Compound	Space group	Method	Result
La10Ge3Se7	C2/m, monoclinic	HSE06	calculated band gap 0.00 eV
LaVSe3	Pnma	r2SCAN	electron DOS mass mde 0.76 m₀; Nc at 300 K 1.7e+19 per cm³; energy separation to the next conduction band of the same spin 0.09 eV; energy offset to the CBM of the other spin channel 0.29 eV; hole effective mass 0.59 m₀; density of states effective mass of holes 0.39 m₀
ZnFeGe	Pmmm, orthorhombic	r2SCAN	σ_abs/V for a small spherical nanoparticle in water at λ = 400–700 nm 10 μm²/μm³; σ_abs/V for a small spherical nanoparticle in water at λ = 700–1350 nm 4.0 μm²/μm³
Tl2Np3TeO12	P-1	r²SCAN+U	5f-projected electron count per Np site in the occupied bands 3.6; band center ε_5f − E_VBM of occupied Np states -1.82 eV; 5s-projected electron count per Te site in the occupied bands 0.7; band center ε_5s − E_VBM of occupied Te states -9.68 eV; 5p-projected electron count per Te site in the occupied bands 1.2; band center ε_5p − E_VBM of occupied Te states -5.88 eV
Mg2Ni12P7	P-6	r2SCAN	resistivity–mean free path product along the worst axis 20.8 ×10⁻¹⁶ Ω m²
Pr2US5	Pnma	r2SCAN	shear modulus 40.5 GPa; Young's modulus E 103 GPa; Poisson ratio 0.27; ρ_calc 6.07 g/cm³; bulk modulus 75.2 GPa; A^U 0.09
BaAu3Sn4	P4/mmm	r2SCAN	cell volume per atom 25.8 Å³ per atom
Ca2NiIrSn4	Amm2	r2SCAN	5p-projected electron count per Sn site in the occupied bands 3.0; centre of gravity of the occupied Sn 5p states with respect to the Fermi energy -3.27 eV
AuPt2IrBa8	Cmmm, orthorhombic	r2SCAN	position of the reflectivity dip 440 nm; R_min at the reflectivity dip 24 %
CrBiS2	R-3m, rhombohedral	r2SCAN	6s-projected electron count per Bi site in the occupied bands 1.9; centre of gravity of the occupied Bi 6s states with respect to the Fermi energy -10.96 eV; 6p-projected electron count per Bi site in the occupied bands 2.7; centre of gravity of the occupied Bi 6p states with respect to the Fermi energy -3.14 eV; 3d-projected electron count per Cr site in the occupied bands 4.7; centre of gravity of the occupied Cr 3d states with respect to the Fermi energy -2.79 eV
CeNbO4	I41/a	r²SCAN+U	magnetic polarization J 0.14 T
orthorhombic GeTe	-	r²SCAN+rVV10	electron effective mass along [100] 0.10 m₀; effective electron mass in the c direction 0.18 m₀; me* along b 0.20 m₀
ScMgLiF6	P4_2nm, tetragonal	r2SCAN	shortest Mg–F bond length 1.98 Å; shortest Sc–F bond length 2.02 Å; shortest Li–F bond length 2.03 Å
GaK3F6	P2_1/c, monoclinic	r2SCAN	calculated minimum direct energy gap 7.16 eV
SbSe2	C2/m, monoclinic	r²SCAN+rVV10	5s-projected electron count per Sb site in the occupied bands 1.9; band center ε_5s − E_VBM of occupied Sb states -8.61 eV; 5p-projected electron count per Sb site in the occupied bands 2.5; 4p-projected electron count per Se site in the occupied bands 4.3; band center ε_4p − E_VBM of occupied Se states -3.04 eV
RbAuPuS3	Cmcm	r²SCAN+rVV10 shifted to the HSE06 gap	n(0) 2.71; ε_inf 7.37; n(589 nm) 2.49; long-wavelength refractive-index anisotropy 0.728; 589 nm birefringence 0.231; E_onset (direct absorption, α = 1/μm) 1.52 eV
Al3BaBr12	R3c, rhombohedral	r²SCAN+rVV10	5d-projected local density of states at the Fermi level per eV per barium atom 0.032; 3p-projected local density of states at the Fermi level per eV per aluminum atom 0.011; 4p-projected local density of states at the Fermi level per eV per bromine atom 1.03
H3PO3	Pna21	r²SCAN+rVV10	1s-projected electron count per H site in the occupied bands 0.6; band center ε_1s − E_VBM of occupied H states -4.88 eV; 3p-projected electron count per P site in the occupied bands 1.5; band center ε_3p − E_VBM of occupied P states -4.90 eV; 2p-projected electron count per O site in the occupied bands 5.0; band center ε_2p − E_VBM of occupied O states -2.50 eV
Ag3Cl2F	I4/mmm, tetragonal	r2SCAN	r2SCAN gap without SOC 1.12 eV
Y4Si3	I-43d	r2SCAN	CIE 1976 lightness 74; CIE a* 0.00; yellowness (b*) 9; CIELAB chroma C* 9
HoIrSn	P-62m	r2SCAN	5d-projected local density of states at the Fermi level per eV per holmium atom 0.61; 5d-projected local density of states at the Fermi level per eV per iridium atom 0.50; 5s-projected local density of states at the Fermi level per eV per tin atom 0.018; 5p-projected local density of states at the Fermi level per eV per tin atom 0.55
Zn2Ag3Cu3	Amm2, orthorhombic	r2SCAN	plasma energy 7.80 eV; root mean square (RMS) electron velocity on the Fermi surface 11.3 ×10⁵ m/s; ρλ 9.68 ×10⁻¹⁶ Ω m²; lowest free-carrier plasma energy 7.18 eV; Drude plasma energy (maximum over directions) 8.82 eV; ρλ product along the best axis 7.76 ×10⁻¹⁶ Ω m²
ThLi2K2S4	C2/m, monoclinic	r2SCAN	principal EFG component Vzz at the K site -0.44 ×10²¹ V/m²; (Vxx − Vyy)/Vzz at the K site 0.76; magnitude of CQ(K) 0.636 MHz; highest-frequency K NQR line 0.347 MHz; principal EFG component Vzz at the Li site 0.04 ×10²¹ V/m²; (Vxx − Vyy)/Vzz at the Li site 0.88
CuBiOS	P4/nmm, tetragonal	r2SCAN	CBM effective mass 0.36 m₀